Simulation summary

* Hf2NbTi5Si8 (Pmm2), -1.2% biaxial strain in the (010) plane: r2SCAN meta-GGA density of states within about 0.4 eV of the Fermi energy 0.524 states/eV per atom, strain energy 2.481 meV/atom, half-trace of the in-plane stress tensor (compression negative) -2.127 GPa